Computed values

low quartz (SiO2), substitutional tin impurity at the silicon site complexed with an oxygen-site vacancy (SnSi–VO), q = 0; r²SCAN (remark: such values missed their lab check); initial-state ΔEB(O 1s), defective minus perfect crystal, for a single atom 3.4 Å from the defect centre (lower signed value of 2 site types there): -0.04 eV; initial-state chemical shift of the oxygen 1s binding energy, referenced to the perfect lattice, for the atom with the higher value of 2 distinct kinds lying 3.4 Å from the centre of the defect: 0.07 eV; initial-state O 1s BE shift vs. pristine bulk (one atom, 3.6 Å from defect center): 0.10 eV; initial-state O 1s BE shift vs. pristine bulk (one atom, 3.9 Å from defect center): 0.15 eV
bixbyite In2O3 [Ia-3], S on O's site, charge +2; r²SCAN (remark: such values missed their lab check); initial-state O 1s BE shift vs. pristine bulk (one atom, 3.5 Å from defect center): 0.96 eV; initial-state O 1s BE shift vs. pristine bulk (one atom, 3.9 Å from defect center): 1.18 eV
A-La2O3, substitutional nitrogen impurity at the oxygen site complexed with an oxygen-site vacancy (NO–VO), q = -1, O sites with O–La = 2.73 Å (×6) and O–La = 2.37–2.45 Å (×4), respectively; r²SCAN (remark: such values missed their lab check); initial-state EB(defective) − EB(pristine) for O 1s, averaged over 2 atoms 3.2 Å from the defect center: -0.11 eV; initial-state O 1s BE shift vs. pristine bulk (one atom, 3.3 Å from defect center): -0.13 eV; initial-state EB(defective) − EB(pristine) for O 1s, averaged over 2 atoms 3.6 Å from the defect center: -0.11 eV; initial-state EB(defective) − EB(pristine) for O 1s, averaged over 2 atoms 3.8 Å from the defect center: -0.08 eV; initial-state O 1s BE shift vs. pristine bulk (one atom, 4.5 Å from defect center): -0.12 eV
Hf1 O4 Zr1 [Pc, no. 7], substitutional gallium impurity at the hafnium site complexed with an oxygen-site vacancy (GaHf–VO), polar orthorhombic, layer-by-layer Hf/Zr ordering on (001), defect charge -1, O site (nearest neighbors: 2 Hf at 2.04–2.14 Å, 1 Zr at 2.17 Å); r²SCAN (remark: such values missed their lab check); initial-state O 1s BE shift vs. pristine bulk (one atom, 3.0 Å from defect center): 0.19 eV; initial-state ΔEB(O 1s), defective minus perfect crystal, for a single atom 3.2 Å from the defect centre (lower signed value of 2 site types there): -0.10 eV; initial-state chemical shift of the oxygen 1s binding energy, referenced to the perfect lattice, for the atom with the higher value of 2 distinct kinds lying 3.2 Å from the centre of the defect: 0.00 eV; initial-state O 1s BE shift vs. pristine bulk (one atom, 3.3 Å from defect center): -0.09 eV; initial-state ΔEB(O 1s), defective minus perfect crystal, for a single atom 3.4 Å from the defect centre (lower signed value of 2 site types there): -0.79 eV; initial-state chemical shift of the oxygen 1s binding energy, referenced to the perfect lattice, for the atom with the higher value of 2 distinct kinds lying 3.4 Å from the centre of the defect: -0.04 eV
β-Ga2O3, substitutional nitrogen impurity at the oxygen site complexed with a substitutional tin impurity at the gallium site (NO–SnGa), 0 charge state, on the oxygen site coordinated by 4 Ga at 1.87 to 2.07 Å and the gallium site coordinated by 6 O at 1.94 to 2.07 Å; r²SCAN (remark: such values missed their lab check); O 1s BE(defective) − BE(pristine), initial state only, single atom, 2nd highest value of 4 kinds of site at 3.1 Å from the defect centre: -0.04 eV; oxygen 1s initial-state core-level shift (CLS) in binding energy with respect to the pristine crystal, for the one atom with the highest value among 4 inequivalent types 3.1 Å from the center of the defect: 0.39 eV; initial-state EB(defective) − EB(pristine) for O 1s, averaged over 2 atoms 3.7 Å from the defect center: -0.13 eV
α-Al2O3, substitutional germanium impurity at the aluminum site complexed with an oxygen-site vacancy (GeAl–VO), q = +1; r²SCAN (remark: such values missed their lab check); initial-state O 1s core-level binding energy shift relative to the pristine crystal, averaged over 2 atoms at 2.3 Å from the defect center (lower value of 2 inequivalent site types at that distance): 0.54 eV; mean O 1s BE shift vs. defect-free bulk in the initial-state approximation (2 atoms 2.3 Å from the defect centre, higher-valued of 2 groups at this distance): 0.87 eV; initial-state O 1s BE shift vs. pristine bulk (one atom, 2.6 Å from defect center): 0.75 eV; initial-state EB(defective) − EB(pristine) for O 1s, averaged over 2 atoms 2.8 Å from the defect center: 0.60 eV; initial-state O 1s BE shift vs. pristine bulk (one atom, 2.9 Å from defect center): 0.52 eV; initial-state ΔEB(O 1s), defective minus perfect crystal, for a single atom 3.1 Å from the defect centre (lower signed value of 2 site types there): -0.16 eV
monoclinic ZrO2 [P21/c], Hg on Zr's site, charge -2; r²SCAN (remark: such values missed their lab check); initial-state O 1s BE shift vs. pristine bulk (one atom, 3.7 Å from defect center): -0.27 eV; initial-state O 1s BE shift vs. pristine bulk (one atom, 4.6 Å from defect center): -0.50 eV
Ga1 In1 O4 Zn1 [P2/m, no. 10], substitutional yttrium impurity at the gallium site (YGa), Ga/Zn row ordering, q = 0; r²SCAN (remark: such values missed their lab check); initial-state EB(defective) − EB(pristine) for O 1s, averaged over 3 atoms 2.1 Å from the defect center: -0.33 eV; initial-state O 1s BE shift vs. pristine bulk (one atom, 2.2 Å from defect center): -0.22 eV; initial-state O 1s BE shift vs. pristine bulk (one atom, 2.3 Å from defect center): -0.11 eV; initial-state EB(defective) − EB(pristine) for O 1s, averaged over 4 atoms 4.0 Å from the defect center: -0.14 eV
N2 O1 Si2 [Cmc2_1, no. 36], substitutional carbon impurity at the nitrogen site (CN), q = -1; r²SCAN (remark: such values missed their lab check); initial-state EB(defective) − EB(pristine) for O 1s, averaged over 2 atoms 2.8 Å from the defect center: -0.94 eV; initial-state N 1s BE shift vs. pristine bulk (one atom, 2.8 Å from defect center): -0.90 eV; initial-state O 1s BE shift vs. pristine bulk (one atom, 2.9 Å from defect center): -0.90 eV; initial-state EB(defective) − EB(pristine) for N 1s, averaged over 5 atoms 2.9 Å from the defect center: -0.88 eV; initial-state O 1s BE shift vs. pristine bulk (one atom, 3.5 Å from defect center): -0.64 eV
rutile GeO2, substitutional arsenic impurity at the germanium site complexed with an oxygen-site vacancy (AsGe–VO), q = +1; r²SCAN (remark: such values missed their lab check); initial-state O 1s BE shift vs. pristine bulk (one atom, 2.1 Å from defect center): 0.30 eV; initial-state EB(defective) − EB(pristine) for O 1s, averaged over 2 atoms 2.2 Å from the defect center: 0.21 eV; initial-state O 1s BE shift vs. pristine bulk (one atom, 2.3 Å from defect center): 0.36 eV; initial-state Ge 2p BE shift vs. pristine bulk (one atom, 2.4 Å from defect center): 0.71 eV; initial-state Ge 2p BE shift vs. pristine bulk (one atom, 2.7 Å from defect center): 0.67 eV; initial-state EB(defective) − EB(pristine) for O 1s, averaged over 3 atoms 2.8 Å from the defect center: 0.60 eV
wurtzite ZnO [P63mc], Ga on Zn's site, charge +1; r²SCAN (remark: such values missed their lab check); initial-state EB(defective) − EB(pristine) for O 1s, averaged over 4 atoms 1.9 Å from the defect center: 1.00 eV; initial-state O 1s BE shift vs. pristine bulk (one atom, 3.2 Å from defect center): 0.45 eV
ZrSiO4 [I41/amd], vacancy of O, charge 0; r²SCAN (remark: such values missed their lab check); initial-state EB(defective) − EB(pristine) for O 1s, averaged over 2 atoms 3.4 Å from the defect center: -0.01 eV
rutile SnO2 [P4_2/mnm, no. 136], substitutional indium impurity at the tin site (InSn), q = -1; r²SCAN (remark: such values missed their lab check); initial-state O 1s core-level binding energy shift relative to the pristine crystal, averaged over 4 atoms at 2.1 Å from the defect center (lower value of 2 inequivalent site types at that distance): -0.83 eV; mean O 1s BE shift vs. defect-free bulk in the initial-state approximation (2 atoms 2.1 Å from the defect centre, higher-valued of 2 groups at this distance): -0.74 eV; initial-state EB(defective) − EB(pristine) for O 1s, averaged over 4 atoms 3.6 Å from the defect center: -0.32 eV
C-type Y2O3, substitutional chlorine impurity at the oxygen site (ClO), q = +1; r²SCAN (remark: such values missed their lab check); initial-state O 1s BE shift vs. pristine bulk (one atom, 4.9 Å from defect center): 0.42 eV
monoclinic HfO2 [P2_1/c, no. 14], substitutional fluorine impurity at the oxygen site complexed with a substitutional fluorine impurity at the oxygen site (FO–FO), -2 charge state, on the oxygen site with 3 hafnium neighbors between 2.04 and 2.14 Å; r²SCAN (remark: such values missed their lab check); initial-state O 1s BE shift vs. pristine bulk (one atom, 2.3 Å from defect center): -0.12 eV; initial-state O 1s BE shift vs. pristine bulk (one atom, 2.4 Å from defect center): -0.40 eV; initial-state O 1s BE shift vs. pristine bulk (one atom, 2.7 Å from defect center): -0.43 eV; initial-state O 1s BE shift vs. pristine bulk (one atom, 2.9 Å from defect center): -0.26 eV; initial-state O 1s BE shift vs. pristine bulk (one atom, 3.2 Å from defect center): -0.32 eV; initial-state O 1s BE shift vs. pristine bulk (one atom, 3.4 Å from defect center): -0.66 eV
Hf1 O4 Si1 [I4_1/amd, no. 141], oxygen-site vacancy (VO), q = +2; r²SCAN (remark: such values missed their lab check); initial-state EB(defective) − EB(pristine) for O 1s, averaged over 2 atoms 3.4 Å from the defect center: 0.37 eV; initial-state ΔEB(O 1s), defective minus perfect crystal, for a single atom 4.2 Å from the defect centre (lower signed value of 2 site types there): 0.95 eV; initial-state chemical shift of the oxygen 1s binding energy, referenced to the perfect lattice, for the atom with the higher value of 2 distinct kinds lying 4.2 Å from the centre of the defect: 1.61 eV